Calculated properties

crystal, space group, case, theory, remark, result
tetragonal Co₃ZrSc₂, #123, -, r2SCAN, -, net magnetic moment μ 0.24 μB/atom
YSc2Rh3, P4/mmm, "Ir substituting for Rh (13-fold site), 1 in 12", HSE06, -, substitution energy 0.11 eV
tetragonal Ru₆NbTa₃Ca₂, #107, -, PBEsol, -, bulk modulus K 152 GPa
tetragonal SnNbY, #129, "neutral Yᵢ center, 24-atom supercell", SCAN+rVV10, -, density of states within about 0.4 eV of the Fermi energy 0.656 states/eV per atom
Co4Pd, R-3m, "(10-11) surface, 4.4 Å film", r2SCAN, -, surface energy per unit area 2.20 J/m²
tetragonal AuScBa, #129, "Lu_Sc center, 1 in every 8 substituted", r2SCAN, -, lattice constant a 4.893 Å; lattice parameter c 7.626 Å; mean distance between the dopant and its 4 nearest neighbours 2.847 Å; volume change per atom 0.856 %
Sc2Pd2Sn, P4/mbm, "Pb substituting for Sn, 1 in 6", r²SCAN+SOC, doubtful: it includes the strain energy of another functional's geometry, substitution energy 0.46 eV
orthorhombic AlGa₃In₂As₆, #25, "Se_As center (site 4 of 4), 1 in every 12 substituted", r2SCAN, -, lattice constant a 4.115 Å; lattice constant b 12.48 Å; lattice parameter c 5.842 Å; mean distance between the dopant and its 4 nearest neighbours 2.649 Å; volume change per atom 1.716 %
orthorhombic Au₂PdHf (001) surface, #59, 10.0-Å-thick slab, HISS, -, calculated energy band gap 0.00 eV
orthorhombic dicalcium germanate, #70, -, PBEsol, -, calculated energy band gap 3.61 eV
orthorhombic zinc monoxide, #61, "neutral V_Zn center, 32-atom supercell", r2SCAN, -, net magnetic moment of the simulation cell (spin only) 1.92 μ_B; largest on-site spin moment 0.283 μ_B
Al2GaP2As, Imm2, "(010) surface, 7.8 Å film", HSE06@PBE, -, calculated energy band gap 1.93 eV